DFT results

ordered BiSb0.5As0.5 [Fd-3m], (311) facet
functional: r2SCAN+rVV10
surface energy σ: 0.4 J/m^2

Nb4C3O2 [Cm]
functional: r²SCAN
relative spread of the superconducting gap Δk across the Fermi surface in r2SCAN: 57 %
r2SCAN superconducting coherence length in the clean limit: 70 nm
defect-free London length λL with the r2SCAN functional: 62 nm
λ⟨ω²⟩ (r2SCAN): 1071 meV²
ω_log (r2SCAN): 29.2 meV

tungsten oxide (WO3) [P2_1/c]
functional: r2SCAN+U, of the electrons alone, at long wavelengths
birefringence Δn: 0.276
optical refractive index: 2.297
experiment: WO3 (phase not stated): refractive index = 2 (at 2000 nm, thin-film databook value)

IBr [Cmcm]
functional: HSE06+D3
E_f: -0.1 eV per atom
experiment: IBr (Cmc21): formation enthalpy = -0.0544 eV/atom (298 K)